Calculated properties

Calculations on SnGe3Si2N8 (R-3m, No. 166) with LDA+SOC (remark: doubtful: it includes the strain energy of another functional's geometry) yield a ΔHf of -0.50 eV/atom.

Calculations on ZrRuFeSi (F-43m) with r2SCAN yield a ΔHf of -0.50 eV/atom.

With LDA, we obtain for IrW (P4/mmm, No. 123) a ΔHf of -0.30 eV/atom.

With PBEsol, we obtain for SnHfScN (P6_3mc, No. 186) a ΔHf of -1.31 eV/atom.